With DFT (r2SCAN), we obtain for ScCuSTe (#25) (under uniaxial strain of -2% in the [001] direction) a unit cell dimension a of 4.053 angstrom, a b-axis lattice constant of 4.829 angstrom, a lattice constant c of 4.400 angstrom, a crystallographic density Dx of 5.170 g/cm^3, an avg. NN distance rNN of 2.460 angstrom and a min. S–1NN distance of 2.324 angstrom.